crystal; space group; case; functional; remark; result
hexagonal Hf₅Ge₃; P6₃/mcm, no. 193; In atom occupying a Ge lattice site (In_{Ge}), on 1 of 12 sublattice sites; r2SCAN; -; N(E) within ~0.4 eV of E_F 0.461 states/eV per atom
Sb3Te2Se2; C2/m; -; HSE06; -; N(E) within ~0.4 eV of E_F 0.326 states/eV per atom
L21 AlCo₂Ta; -; Sn atom occupying a Co lattice site (Sn_{Co}), on 1 of 16 sublattice sites; LDA; -; "N(E) within ~0.4 eV of E_F 0.808 states/eV per atom; spin polarization near the Fermi level -13.81 %; total magnetic moment per cell 10.3 Bohr magnetons; largest local magnetic moment (spin contribution) 0.716 Bohr magnetons"
tetragonal Ni₂Si; I4/mmm, no. 139; -; r2SCAN+rVV10; -; N(E) within ~0.4 eV of E_F 0.512 states/eV per atom
trigonal TiW₂Si₂C₅; P3m1, no. 156; -; optB88-vdW; -; N(E) within ~0.4 eV of E_F 0.441 states/eV per atom
TlOsOCl₄; -; N atom occupying an O lattice site (N_{O}) in a sheet, on 1 of 4 sublattice sites; PBEsol; -; N(E) within ~0.4 eV of E_F 0.521 states/eV per atom
monoclinic MoTaS₂Te₂; Pm, no. 6; neutral H interstitial defect (Hᵢ), periodic cell with 24 atoms; r2SCAN; doubtful: the average over energy may be far from the value at the Fermi level itself, and can even change the other way; N(E) within ~0.4 eV of E_F 0.462 states/eV per atom
Mg2PdZn5; I4/mmm; -; PBEsol; -; N(E) within ~0.4 eV of E_F 0.317 states/eV per atom
Ba2AgZn3In4; C222; -; HISS; -; N(E) within ~0.4 eV of E_F 0.448 states/eV per atom
tetragonal Mn₂ZnTe₄; I4₁/amd, no. 141; Ga atom occupying a Zn lattice site (Ga_{Zn}), on 1 of 4 sublattice sites; PBEsol; -; "N(E) within ~0.4 eV of E_F 0.665 states/eV per atom; spin polarization near the Fermi level -3.59 %; total magnetic moment per cell 30.05 Bohr magnetons; largest local magnetic moment (spin contribution) 3.701 Bohr magnetons"
Zr2InN; P63/mmc; Se substituting for N, 1 in 8; r2SCAN+D3(BJ); -; N(E) within ~0.4 eV of E_F 0.401 states/eV per atom
orthorhombic VTiNb₂O₈; Imm2, no. 44; -; HSE06; -; "N(E) within ~0.4 eV of E_F 0.146 states/eV per atom; spin polarization near the Fermi level 96.33 %; largest local magnetic moment (spin contribution) 1.773 Bohr magnetons"